DFT results

PtCrK<sub>4</sub>F<sub>12</sub> in R-3m
functional: PBE
lattice constant a: 5.987 Å
lattice constant c: 29.37 Å
density: 3.450 g/cm³
mean distance to the nearest neighbour: 2.143 Å
shortest distance from F to its first shell of neighbours: 1.843 Å
longest distance from F to its first shell of neighbours: 1.963 Å

W4S3Se5 in Cm
functional: PBE+D3(BJ)
lattice constant a: 25.72 Å
lattice constant b: 3.232 Å
lattice constant c: 5.595 Å
density: 8.972 g/cm³
mean distance to the nearest neighbour: 2.461 Å
β of the conventional cell: 102.6 °